Simulation summary

| compound | space group | system | method | remark | result |
|---|---|---|---|---|---|
| beta-Si3N4 | P63/m | vacancy of Si next to interstitial O | DFT-HSE06 | v_Si–O_i(0) can rearrange into a lower defect; v_Si–O_i(-1) can rearrange into a lower defect; v_Si–O_i can rearrange into a lower defect | charge-state transition level (−/0) referenced to the VBM 1.43 eV; charge-state transition level (−/0) under the CBM 4.35 eV |
| α-GaN | - | As(N)–N(i) | DFT-HSE06 | - | metastable charge-state transition level (+/2+) referenced to the VBM 1.14 eV; metastable charge-state transition level (+/2+) under the CBM 2.06 eV |